wurtzite GaN with Ca on 25% of the cation sites and Nb on 12.5% of the cation sites, stress-free, one quasi-random Ga30Ca12Nb6N48 cell, single domain by LDA (remark: the same calculation in r2SCAN+rVV10 missed its lab check) → piezoelectric strain constant d31 -5.2 pm/V, piezoelectric strain constant d15 -9.7 pm/V
polar orthorhombic Hf0.25Zr0.75O2 (space group 29) with cation-site Al at 6.25% and compensating O vacancies on 1.56% of the O sublattice, cell and ions relaxed to zero stress, single Zr23Hf7Al2O63 SQS cell, single-domain state, 1 along the long axis, 3 along P measured from the fluorite phase by r2SCAN (remark: not checked against measurements) → piezoelectric strain constant d31 -3.9 pm/V, piezoelectric strain constant d32 -3.0 pm/V, piezoelectric strain constant d15 -4.1 pm/V, piezoelectric strain constant d24 14.7 pm/V